First-principles data

When a neutral Se vacancy in Mg2CdSe3 (space group C2/m) (Se-rich) is calculated with r²SCAN+rVV10, the ΔEf is 3.0 eV.